Simulation summary

Compound	System	Functional	Remark	Arrhenius desorption activation energy of the intact molecule at 250 °C [eV]	log10 of the rate coefficient for molecular desorption in s⁻¹ at 150 °C	log10 of the rate coefficient for molecular desorption in s⁻¹ at 250 °C	log10 of the rate coefficient for molecular desorption in s⁻¹ at 350 °C	log10 of the rate coefficient for molecular desorption in s⁻¹ at 450 °C
OH/NH-covered β-Si₃N₄(0001), with 6.0 OH nm⁻² and 6.0 NH nm⁻²	acetic acid adsorbed, 1.50 nm² periodic slab model	transition-state theory on HSE06-D3(BJ)//r²SCAN+rVV10	not checked against measurements; the slab has a lower form	0.68	8.5	10.1	11.2	11.9